{"compound": "Ti self-diffusion in bulk hcp Ti", "method": "PBEsol", "remark": "the same calculation in r2SCAN missed its lab check; not relaxed in its magnetic state", "V_Ti formation energy [eV]": 2.16}